At the optB88-vdW level, VMnIrRh (space group Pmmm) (+3% biaxial strain in the (001) plane) (remark: doubtful) shows a DOS near EF (about ±0.2 eV) of 0.916 states/eV per atom, a ⟨vF⟩ of 3.991 10⁵ m/s, a spin polarization around the Fermi energy of -25.65 % and a largest single-site spin moment (m_max) of 2.285 Bohr magnetons.
According to rMS-RPBEl, WCo2 (space group C2/m) has a DOS near EF (about ±0.2 eV) of 1.029 states/eV per atom.
According to OFR2, La2LuSn2 (space group Immm, orthorhombic) (in the unit cell of La2ScSn2) has a DOS near EF (about ±0.2 eV) of 0.872 states/eV per atom.
According to PBEsol, FeIrLaSn2 (space group I-4m2, tetragonal) (remark: not the ground state) has a DOS near EF (about ±0.2 eV) of 1.214 states/eV per atom, a spin polarization around the Fermi energy of -32.50 % and a largest single-site spin moment (m_max) of 2.027 Bohr magnetons.
According to PBEsol+SOC, AlMnPt2 (space group Cmmm, orthorhombic) (remark: not the ground state) has a DOS near EF (about ±0.2 eV) of 0.458 states/eV per atom, a largest single-site spin moment (m_max) of 3.591 Bohr magnetons and a maximum absolute local orbital moment of 0.046 Bohr magnetons.
According to SG4, NiAs-type IrSn (at 6 gigapascals) has a DOS near EF (about ±0.2 eV) of 0.376 states/eV per atom and a ⟨vF⟩ of 8.099 10⁵ m/s.
At the TM level, B2C2La3O2 (space group C2/m, monoclinic) shows a DOS near EF (about ±0.2 eV) of 0.276 states/eV per atom.
At the r²SCAN+D3(BJ) level, STe5Ti3 (space group P3m1, trigonal) (in the unit cell of Hf3STe5) shows a DOS near EF (about ±0.2 eV) of 0.435 states/eV per atom.
At the optPBE-vdW level, GeMo3Si5 (space group I4mm, tetragonal) (+1% (110) biaxial strain) shows a DOS near EF (about ±0.2 eV) of 0.112 states/eV per atom, an E_strained − E_unstrained of 3.920 meV atom⁻¹ and an avg. in-plane stress (+ = tension) of 4.422 GPa.
At the OFR2 level, Hf3PdSb2Zr3 (space group P-62m, hexagonal) (+1.5% (0001) biaxial strain) shows a DOS near EF (about ±0.2 eV) of 0.554 states/eV per atom and an avg. in-plane stress (+ = tension) of 3.388 GPa.
According to PBEsol, Au6CuIn2 (space group C2/m, monoclinic) has a DOS near EF (about ±0.2 eV) of 0.291 states/eV per atom.
At the PBEsol level, Fe4Ni3Pt (space group C2, monoclinic) shows a DOS near EF (about ±0.2 eV) of 0.937 states/eV per atom, a spin polarization around the Fermi energy of -53.03 % and a largest single-site spin moment (m_max) of 2.671 Bohr magnetons.